Ti-Ag compound Ti3Ag in P4/nmm, No. 129, Au substitutional on Ag (Au_Ag), 1/8 substitution; HSE06; substitution energy E_sub: -0.68 eV
YMn3AlGa3O12 in R-3; SevenNet-0 (machine-learned potential) (remark: not the ground state); K0: 181 GPa